formula & symmetry & case & method & result \\
\hline
boron nitride & P$\bar{6}$m2 & substitutional O on the N site (site 2 of 2), 1 of 18 replaced & rev-vdW-DF2 & lattice parameter a 2.511 Å; c-axis length 6.403 Å; average distance from the dopant site to its 3 nearest neighbors 1.495 Å; relative change in volume per atom -1.143 % \\
NiMnTe$_2$(11$\bar{2}$0) surface & R$\bar{3}$m & film 5.7 angstroms in thickness & DFT (PBEsol) & D(E) averaged from about 0.2 eV below to about 0.2 eV above E$_F$ 0.519 states/eV per atom; spin polarization P close to the Fermi level 2.46 %; maximum local spin moment 3.957 μ_B \\
SiAl$_2$(10$\bar{1}$0) surface & P$\bar{3}$m1 & film 7.4 angstroms in thickness & LDA (VWN) & D(E) averaged from about 0.2 eV below to about 0.2 eV above E$_F$ 0.382 states/eV per atom \\
NiPdGe$_2$ & Pmn2$_1$ & - & DFT (PBEsol) & D(E) averaged from about 0.2 eV below to about 0.2 eV above E$_F$ 0.274 states/eV per atom \\